Calculated properties

| formula | case | theory | remark | energy cost of releasing the etch product from the surface into the gas phase [eV] |
|---|---|---|---|---|
| HfF4 (-111) | reaction HfCl2* + 2 F* → Hf vacancy + HfF2Cl2(g) at a top Hf atom (originally bonded to 6 F), in-plane supercell area: 1.78 nm2 | r2SCAN+rVV10 | not checked against measurements | 2.89 |